Calculated properties

rhombohedral SbAlF6 (R-3) | vdW-DF2 | conduction-band effective mass 1.01 m0